Simulation summary

Within r²SCAN+rVV10 with HSE06 band edges, YOF(0001) (R-3m) covered by CaF2(111) (Fm-3m) is found to have a VBO (film relative to the substrate) of -2.80 eV and a CBO (film relative to the substrate) of 0.0330 eV. Within r²SCAN+rVV10, the Ta3Al2C(100) (P4132)/SnO2(100) (P42/mnm) interface, lattice match 2 is found to have a smallest cross-interface atomic separation of 1.76 angstrom and an interfacial dipole shift of -1.84 eV. Within r²SCAN+rVV10, the InAs(110) (F-43m)/SrAs(10-10) (P-62m) interface is found to have an interface separation energy of 0.961 J/m², a smallest cross-interface atomic separation of 2.52 angstrom and an interfacial dipole shift of 1.83 eV. P4/mmm TiAl(001) on F-43m ThNiSn(100) was studied in r²SCAN+rVV10 (remark: this method failed a lab check: work of separation), where its interface separation energy equals 3.31 J/m². the NbC(100) (Fm-3m)/NbRu(101) (P4/mmm) interface was studied in r²SCAN+rVV10, where its interface separation energy equals 3.56 J/m², its smallest cross-interface atomic separation equals 2.18 angstrom and its Φ(film) − Φ(substrate) equals -0.796 eV. orthorhombic Hf5Ti2CuAl (space group #65) was studied in DFT-r2SCAN, where its theoretical density equals 10.38 g/cm³, its decomposition energy ΔEd (compound minus competing phases) equals 55 meV/atom, its cohesive energy per atom equals 5.53 eV per atom and its N(EF) equals 0.72 per eV per atom. the BaF2(111) (Fm-3m)/PbTi3O7(001) (P21/m) interface was studied in r²SCAN+rVV10, where its interface separation energy equals 0.945 J/m², its smallest cross-interface atomic separation equals 1.94 angstrom and its interfacial dipole shift equals -0.750 eV. P-4m2 AlGaAs2(100) [zincblende (110)] on P42/mnm SnO2(110), fit 3 was studied in r²SCAN+rVV10 with HSE06 band edges, where its VBO (film relative to the substrate) equals 2.63 eV and its CBO (film relative to the substrate) equals 1.52 eV. Within r²SCAN+rVV10, Pm-3m KMgF3(100) on P4/nmm Ba2OTe(001) is found to have an interface separation energy of 0.378 J/m², a smallest cross-interface atomic separation of 2.86 angstrom and an interfacial dipole shift of -0.205 eV. Within r²SCAN+rVV10, the SrHfO3(001) (Pnma)/Ba3Nb2O8(01-12) (R-3m) interface is found to have an interface separation energy of 1.32 J/m², a smallest cross-interface atomic separation of 2.27 angstrom and an interfacial dipole shift of 0.687 eV. BiGaGe6O16 (space group Pmmn) was studied in DFT-r2SCAN, where its B0 equals 226 GPa. P-31c Ti6O(0001) on I-42d SiO2(101) was studied in r²SCAN+rVV10, where its smallest cross-interface atomic separation equals 2.08 angstrom.